{"formula": "Ca3Fe2O5Cl2", "sg": "I4/mmm", "xc": "WC", "magnetization M [μB per atom]": 0.7}
{"formula": "L21 CeAu2In", "xc": "PBEsol", "spin polarization near the Fermi level [%]": 50.81, "largest atomic spin magnetic moment [μB]": 0.394}
{"formula": "CrRu4", "sg": "I4/m", "xc": "MACE-MPA-0 (machine-learned potential)", "ΔE_f [eV per atom]": 0.1}
{"formula": "Tl3SeO4F", "sg": "I4/mcm", "xc": "PBEsol", "remark": "doubtful", "electron effective mass m* [m₀]": 0.78}
{"formula": "A15 V3Al", "xc": "rMGGAC", "density of states within about 0.2 eV of the Fermi energy [states/eV per atom]": 1.754}
{"formula": "Cs4BeAsP", "sg": "R3m", "xc": "rSCAN", "average volume per atom [Å³ per atom]": 42}
{"formula": "Zr3NbSe8", "sg": "P-6m2", "xc": "r2SCAN+D3(BJ)", "average volume per atom [Å³ per atom]": 24}
{"formula": "AuCl3", "sg": "P21/c", "xc": "HLE17", "remark": "doubtful", "directionally averaged hole effective mass (harmonic mean) [m₀]": 3.391}
{"formula": "AgAlS2", "sg": "R3m", "xc": "r²SCAN", "ΔE_f [eV per atom]": -0.8}
{"formula": "L12 NiPt3", "sg": "Pm-3m", "xc": "LDA (VWN)", "remark": "doubtful", "magnetization M [μB per atom]": 0.3}
{"formula": "Sr2CoPO6", "sg": "Fm-3m", "xc": "r²SCAN", "magnetization M [μB per atom]": 0.4}
{"formula": "V6MnCo", "sg": "Cmmm", "case": "P = 7.5 GPa", "xc": "r²SCAN", "first-shell V bond distance (max.) [angstrom]": 2.928, "relative change in volume ΔV/V_0 [%]": -3.112}